Calculated properties

PtZnAgSb (F-43m); HISS+SOC; computed band gap: 0.0 eV